Calculated properties

Within DFT-PBEsol, Tl₂ZnF₄ [I4/mmm] (under biaxial strain of +2% in the (001) plane) is found to have a calculated band gap of 3.50 eV.